ordered Ta₀.₇₅Nb₀.₂₅P [Imm2], (100)-oriented surface, thickness t = 8.2 Å by DFT (LDA) (remark: doubtful: it includes the strain energy of another functional's geometry) -> γ_surf 2.92 J m-2
Nb₅Zr₃C₄N₄ [P1] by r²SCAN+SOC -> density of states N(E) averaged over approximately EF ± 0.4 eV 0.304 states/eV per atom